r2SCAN meta-GGA gives tetragonal Ti6CON [P42nm] (remark: doubtful: the cell and its end members may not have kept one structure) a ΔH_mix relative to Ti6C2N (P42/mnm) and Ti6O2N (P42/mnm) of -25.49 meV atom⁻¹.